DFT results

crystal & space group & method & vibrational free energy (50 K) [meV/atom] & vibrational free energy (100 K) [meV/atom] & vibrational free energy (200 K) [meV/atom] & vibrational free energy (298 K) [meV/atom] & vibrational free energy (600 K) [meV/atom] & vibrational free energy (1000 K) [meV/atom] \\
\hline
V3S & P42/nbc & r2SCAN meta-GGA & 49 & 47 & 37 & 18 & -80 & -269 \\